DFT results

optPBE-vdW predicts that the (001) surface of YNi4Sn6 in I-42m (9.3 Å film) (remark: doubtful: it includes the strain energy of another functional's geometry) has a specific surface energy of 0.59 J/m². HSE06 predicts that the (11-20) surface of SrAg2Zn in R-3m, No. 166 (9.1 Å slab) (remark: doubtful: it includes the strain energy of another functional's geometry) has a specific surface energy of 0.69 J/m².